Calculated properties

compound, space group, case, method, result
Ti5Ge2Sb, "I4/mcm, tetragonal", 121Sb Mössbauer spectroscopy, r2SCAN meta-GGA, isomer shift against InSb (Sb) 2.45 mm/s; quadrupole coupling (Sb) -2.79 mm/s; field gradient Vzz (Sb) 6.37 ×10²¹ V/m²; field gradient's asymmetry (Sb) 0.00
Rb3Sn4Br12, Im-3, -, r²SCAN+rVV10, states at Fermi level with spin-orbit coupling 0.14 per eV per atom
La2Y3Rh2, "C2/m, monoclinic", -, r2SCAN meta-GGA, plasma frequency 2.57 eV; rms Fermi velocity 2.87 ×10⁵ m/s; resistivity times mean free path 22.8 ×10⁻¹⁶ Ω m²; lowest plasma frequency 2.53 eV; highest plasma frequency 2.59 eV; resistivity times mean free path along best axis 21.9 ×10⁻¹⁶ Ω m²
Ni2RhGe, "P4/mmm, tetragonal", -, r2SCAN meta-GGA, volume 12 Å³ per atom